DFT results

[r2SCAN+U] K2MoF6 (C2/m) (remark: the magnetic order is undecided): maximum local magnetic moment = 1.09 μB, Js = 0.14 T, magnetic energy difference ΔE = E_other − EFM (lowest-energy other order) = 0.0 meV per magnetic atom
[r2SCAN+rVV10] Hg2O (C2/c): net magnetization = 0.0 μB/atom